Calculations on La$_2$ScAgO (P4/mmm) with DFT (r2SCAN) yield a shear modulus G of 27.4 GPa, a Young modulus of 72.7 GPa, a Poisson's ratio σ of 0.32, an incompressibility K of 64.8 GPa and a universal elastic anisotropy index of 1.0.

With r2SCAN with HSE06 band edges, we obtain for interstitial bismuth in Bi$_2$O$_2$(SO$_4$) (C2/c) a charge-state transition level (+1/-1) under the CBM of 0.97 eV.

Calculations on a copper-on-indium antisite in roquesite (CuInS$_2$) with hybrid DFT (HSE06) yield a charge-state transition level (0/-1) referenced to the VBM of 0.19 eV, a charge-state transition level (0/-1) under the CBM of 1.00 eV, a charge-state transition level (-1/-2) referenced to the VBM of 0.87 eV and a charge-state transition level (-1/-2) under the CBM of 0.32 eV.

Calculations on interstitial indium in ordered In$_{0.75}$Ga$_{0.25}$P (P$\bar{4}$3m) with r2SCAN with HSE06 band edges yield a charge-state transition level (+3/+2) referenced to the VBM of 0.35 eV, a charge-state transition level (+3/+2) under the CBM of 1.22 eV, a charge-state transition level (+2/+1) referenced to the VBM of 0.63 eV and a charge-state transition level (+2/+1) under the CBM of 0.94 eV.

Calculations on Sr$_8$ZnAl$_2$ (C2/m) with DFT (r2SCAN) yield a modulus of the aluminum nuclear quadrupole coupling e²Qq/h of 5.38 MHz and a highest ν$_{NQR}$(Al) of 1.49 MHz.

With r2SCAN with HSE06 band edges, we obtain for a missing oxygen atom in Ca$_4$NiO$_6$ (R$\bar{3}$c) a charge-state transition level (+1/0) referenced to the VBM of 1.80 eV and a charge-state transition level (+1/0) under the CBM of 1.24 eV.

Calculations on Na$_2$BiF$_6$ (P4$_2$/mnm) with DFT (r2SCAN) yield a shortest Bi–F distance of 2.14 Å and a shortest Na–F distance of 2.26 Å.

Calculations on the 193Ir Mössbauer spectrum of InIrSe$_3$ (C2/m) with DFT (r2SCAN) yield an iridium quadrupole splitting Δ of -0.90 mm/s, an EFG tensor eigenvalue V$_{zz}$ for Ir of -5.52 ×10²¹ V/m² and a quadrupole asymmetry parameter for iridium of 0.61.

With r2SCAN+rVV10, we obtain for a Fe (110) coating on LaScO$_3$ (010) (remark: this method failed a lab check: a work of adhesion's change between two substrates) a work of separation (WoS) of 1.52 J/m², an adhesion work (no more than twice the surface energy of the metal) of 1.52 J/m² and an equilibrium wetting angle θ$_{eq}$ of 118 deg.

Calculations on Ba12Pd6Sn (Im-3) with DFT (r2SCAN) yield an average volume per atom of 38.9 Å³ per atom.

With DFT (r2SCAN), we obtain for CaCoN$_3$ (C2/m) an rms displacement u$_{rms}$ of Ca along [100] at T = 298 K of 0.106 Å, an rms displacement of Ca along the b axis at 298 K of 0.098 Å, a u$_{rms}$ of Ca along c at 298 K of 0.095 Å, an rms displacement u$_{rms}$ of Co along [100] at T = 298 K of 0.087 Å, an rms displacement of Co along the b axis at 298 K of 0.134 Å and a u$_{rms}$ of Co along c at 298 K of 0.075 Å.

Calculations on CaTi$_2$S$_4$ (C2/m) with r2SCAN + spin-orbit coupling yield a local orbital moment on Ti with [−0.08 0 1] as the spin quantisation axis of -0.016 Bohr magnetons and a Ti orbital moment for magnetization along the b axis of -0.016 Bohr magnetons.

Calculations on TeOF$_2$ (P2$_1$) with r2SCAN+rVV10 yield a one-dimensional rms displacement of Te atoms at 298 K of 0.109 Å, a one-dimensional rms displacement of O atoms at 298 K of 0.129 Å and a one-dimensional rms displacement of F atoms at 298 K of 0.157 Å.

Calculations on Ag$_2$Au$_4$Zn$_5$ (P2/m) with DFT (r2SCAN) yield a quadrupole asymmetry parameter for silver of 0.49.

Calculations on Ba$_6$IrS$_2$I$_3$ (C2/m) with r2SCAN+rVV10 yield a heat of formation of -1.69 eV/atom.

With r2SCAN+rVV10, we obtain for Ba$_5$P$_3$ (P6$_3$/mcm) a total magnetic moment per atom of 0.00 μ_B/atom.